| Compound | System | Method | Remark | net GPC (Ir, 400 °C) [atoms/nm²] |
|---|---|---|---|---|
| ABC-type thermal ALD of Ir on Ir(111) (A = Ir(EtCp)(chd), B = O2, C = CH3OH) | doses: 10 Pa for 2 s then 100 Pa for 10 s then 100 Pa for 10 s, with 5 s purges, chd: 1,3-cyclohexadiene | a mean-field microkinetic model on optB88-vdW//rev-vdW-DF2 (worse than guessing on published processes) | this model missed its lab check; the model has no sink for the precursor's carbon, so any that stays limits growth; etching; that may be false, as this functional puts deposition too far uphill; the outcome rests on a by-product's vapour pressure, which is very unsure; etching may be this functional's error | -2.1 |